With r2SCAN+rVV10, we obtain for BaSr2CdBr8 (P2/m, No. 10) a CBM effective mass of 0.56 m_e.
Calculations on C10H15NO2S (P21, No. 4) with r2SCAN+SOC yield a valence-band spin splitting of 0.00 meV and a conduction-electron spin splitting of 0.00 meV.
Calculations on CaMgAg4 (P6/mmm) with DFT-r2SCAN yield a ħω_p of 6.93 eV, a Fermi velocity vF (rms) of 10.4 ×10⁵ m/s, a ρ·λ of 10.9 ×10⁻¹⁶ Ω m², a smallest intraband plasma frequency of 5.54 eV, a largest intraband plasma frequency of 7.53 eV and a best-axis ρλ of 9.18 ×10⁻¹⁶ Ω m².
With DFT-r2SCAN, we obtain for Ba4InIrO8 (Cmmm, No. 65) a magnetic moment per atom of 0.00 μB per atom.